Calculated properties

Calculations on Sn(100) on MoO3(100) (molybdite structure) with r2SCAN+rVV10 (remark: this method failed its lab check) yield a work of separation W_sep of 0.60 J/m2, a work of adhesion W_ad (at most 2γ_metal) of 0.60 J/m2 and a contact angle θ of 89 deg.
With HSE06+SOC, we obtain for the In0.5Ga0.5Sb–In0.6875Ga0.3125Sb heterointerface on In0.6875Ga0.3125Sb(001) a conduction band offset (second layer relative to the first layer) of -0.039 eV, a valence band offset (first layer relative to the second layer) of 0.033 eV, a calculated band gap of the first layer of 0.102 eV and a calculated band gap of the second layer of 0.096 eV.
With r2SCAN+rVV10 with HSE06 band edges, we obtain for a hexagonal Sc2O2S(0001)/rhombohedral Ca2Pt3O8(0001) heterostructure a valence band offset (film relative to the substrate) of -0.76 eV and a conduction band offset (film relative to the substrate) of -0.48 eV.
With r2SCAN+rVV10 with HSE06 band edges, we obtain for a fluorite-type NiSi2(110)/SiC(110) (F-43m) stack (remark: this method failed a lab check: a barrier's change between two metals on one substrate) a Schottky barrier to the conduction band of 0.73 eV and a Schottky barrier to the valence band of 1.50 eV. In the lab, NiSi2 on SiC (6H) shows a Schottky barrier for electrons of 0.4 eV (300 K, n-type, I-V).
Calculations on amorphous Nd2O3 on InP with dielectric-dependent PBE0 (remark: a learned potential made the glass; this method failed its lab check; 4f levels left out) yield a calculated gate dielectric bandgap of 4.952 eV.
With r2SCAN+rVV10 with HSE06 band edges, we obtain for a trigonal Ge2Sb2Te5(0001)/orthorhombic BaGeO3(001) heterostructure a valence band offset (film relative to the substrate) of 2.57 eV and a conduction band offset (film relative to the substrate) of -2.60 eV.
Calculations on cubic Ir(110) on orthorhombic La2TiO5(001) with r2SCAN+rVV10 (remark: this method failed a lab check: work of separation) yield a work of separation W_sep of 2.25 J/m2.
With r2SCAN+rVV10, we obtain for the Mo(110)–In2O3(01−12) (corundum type) interface (remark: the interface didn't stay intact; this method failed a lab check: a work of adhesion's change between two substrates) a work of separation W_sep of 2.92 J/m2, a work of adhesion W_ad (at most 2γ_metal) of 2.92 J/m2 and a contact angle θ of 98 deg.
Calculations on Cu3Au(111) on YVO4(110) (zircon structure) with r2SCAN+rVV10 yield a vertical distance across the interface of 2.06 Å.
With r2SCAN with HSE06 band edges, we obtain for a Zr3Ir/SiGe(100) stack (remark: this method failed its lab check) a Schottky barrier to the conduction band of 0.45 eV and a Schottky barrier to the valence band of 0.59 eV.
With r2SCAN+rVV10 with HSE06 band edges, we obtain for a cubic LaPt2(110)/monoclinic Ga2Se3(010) stack (remark: this method failed a lab check: a barrier's change between two metals on one substrate) a Schottky barrier to the conduction band of 0.59 eV and a Schottky barrier to the valence band of 1.46 eV.
With r2SCAN+rVV10 with HSE06 band edges, we obtain for a cubic Li2Te(111)/orthorhombic La3TaO7(110) heterostructure a valence band offset (film relative to the substrate) of 1.71 eV and a conduction band offset (film relative to the substrate) of -0.30 eV.
With dielectric-dependent PBE0, we obtain for amorphous Sc0.8Ba0.2O1.4 on InSb (remark: a learned potential made the glass; this method failed its lab check) a calculated gate dielectric bandgap of 5.607 eV.
Calculations on tetragonal Nb4N5(100) on trigonal SrZn2P2(0001) with r2SCAN+rVV10 yield a closest atomic contact across the interface of 2.08 Å and an interface dipole of -0.92 eV.
Calculations on the Ir(111)–orthorhombic perovskite-type CaTiO3(100) interface with r2SCAN+rVV10 (remark: this method failed a lab check: a work of adhesion's change between two substrates) yield a work of separation W_sep of 1.07 J/m2, a work of adhesion W_ad (at most 2γ_metal) of 1.07 J/m2 and a contact angle θ of 129 deg.
With r2SCAN+rVV10, we obtain for β′-TaRu(110) on orthorhombic PtF4(110) (remark: this method failed a lab check: work of separation) a work of separation W_sep of 5.05 J/m2.